First-principles data

body-centered cubic Na (110)/rhombohedral B13C2 (0001) junction | r²SCAN+rVV10 | shortest nearest-neighbour distance across the interface: 2.47 Å
face-centered cubic Pd (100)/tetragonal BaZrN2 (001) junction | r²SCAN+rVV10 | shortest nearest-neighbour distance across the interface: 2.10 Å | interface dipole: 3.57 eV
Fm-3m Ag(100) on P4/nmm BaZrN2(001) | r²SCAN+rVV10 | shortest nearest-neighbour distance across the interface: 2.49 Å | interface dipole: 2.78 eV
cubic LaTe (100)/rhombohedral CdCN2 (01-12) junction | r²SCAN+rVV10 | shortest nearest-neighbour distance across the interface: 2.42 Å | interface dipole: -0.346 eV
chalcopyrite MgGeAs2 (001)/tetragonal InGaAs2 (001) [zincblende (100)] junction | r²SCAN+rVV10 | shortest nearest-neighbour distance across the interface: 2.44 Å
hexagonal PdTe (10-10)/orthorhombic Ba2ZnSb2 (010) junction | r²SCAN+rVV10 | shortest nearest-neighbour distance across the interface: 2.93 Å | interface dipole: 2.25 eV
CuAu-type NbIr (110)/tetragonal Sr2TiO4 (001) junction | r²SCAN+rVV10 | shortest nearest-neighbour distance across the interface: 1.99 Å | interface dipole: 3.45 eV
hexagonal Cr2AlC (0001)/monoclinic LuTaO4 (010) junction | r²SCAN+rVV10 | shortest nearest-neighbour distance across the interface: 1.91 Å | interface dipole: 0.318 eV
orthorhombic CuSe2 (001)/zircon-type YVO4 (110) junction | r²SCAN+rVV10 | shortest nearest-neighbour distance across the interface: 1.98 Å | interface dipole: -0.0290 eV
monoclinic ZrTe3 (001)/rhombohedral RbPrSe2 (10-14) junction | r²SCAN+rVV10 | shortest nearest-neighbour distance across the interface: 3.54 Å | interface dipole: 0.362 eV
tetragonal TiAlN2 (001) [rock salt (100)]/orthorhombic Ba5Sb4 (100) junction | r²SCAN+rVV10 | shortest nearest-neighbour distance across the interface: 2.82 Å | interface dipole: -2.36 eV
R-3m RbLuO2(0001) on Fd-3m Si(111) | r²SCAN+rVV10 | shortest nearest-neighbour distance across the interface: 3.77 Å
tetragonal Pt2Si (100)/rhombohedral InF3 (01-12) junction | r²SCAN+rVV10 | shortest nearest-neighbour distance across the interface: 1.74 Å | interface dipole: -0.264 eV
cubic TaC (100)/monoclinic SrBi2O4 (100) junction | r²SCAN+rVV10 | shortest nearest-neighbour distance across the interface: 2.24 Å | interface dipole: 1.13 eV
cubic HfB12 (100)/tetragonal AgTcO4 (001) junction | r²SCAN+rVV10 | shortest nearest-neighbour distance across the interface: 1.36 Å | interface dipole: -0.842 eV
I41/amd Sn(110) on I-42d CuInS2(101) | r²SCAN+rVV10 | shortest nearest-neighbour distance across the interface: 2.53 Å | interface dipole: -0.714 eV